Within HSE12+SOC, a (1 0 0) slab of tetragonal TiPtO₄ (titanium platinum oxide) [I4₁md] (9.7 Å film) (remark: doubtful: the k-points may have missed a band edge, or a crossing of bands) is found to have an E_vac − E_VBM of 7.4 eV.
Within GGA-PBEsol, a (10-10) slab of trigonal Ca₂PbBr₆ (calcium lead bromide) [P-31m] (6.3 Å film) is found to have an E_vac − E_VBM of 6.1 eV.